crystal & symmetry & system & theory & result & lab value \\
\hline
wurtzite GaN & P63mc & Co on Ga's site & the study of a defect (r2SCAN, against HSE06's band edges) & ΔE_f of the defect at midgap under optimal growth conditions for its formation 2.45 eV & - \\
BaRhIn2 & Cmcm & - & r2SCAN+rVV10 & heat of formation -0.59 eV/atom & - \\
Sn3Li & I4/mmm, No. 139 & (111) surface & r2SCAN+rVV10 & WF 4.02 eV & - \\
ScAu2In & Fm-3m & - & r²SCAN & heat of formation -0.69 eV/atom & - \\
monoclinic Ga2O3 & - & - & HSE06 & calculated minimum direct band gap 4.20 eV; calculated electronic band gap E_g with SOC included 4.18 eV & smallest direct gap 4.9 eV (β, ARPES), band gap 4.8 eV (β, 298 K) \\
Tl3PO4 & P6_3, No. 173 & - & r²SCAN & density 7.34 g/cm3; energy relative to the most stable decomposition products -190 meV atom⁻¹; energy of cohesion 4.31 eV/atom & - \\
Mg2CeSi2 & P4/mmm, No. 123 & - & r²SCAN & largest local moment 0.99 μ_B; magnetisation μ_0M 0.00 T; abs((N_↑ − N_↓)/(N_↑ + N_↓)) at E_F 0.0 %; energy change from FM to the most stable non-FM ordering -39 meV per magnetic atom & - \\
Sc2Au & Pnma & - & r²SCAN & calculated E_g 0.00 eV & - \\